DFT results

When Fe3Al (I4/mmm) is calculated with DFT (r2SCAN), the V/N is 12.1 A^3/atom.
When GaHfNBr (Pmmn) is calculated with r2SCAN+rVV10, the V/N is 23.6 A^3/atom.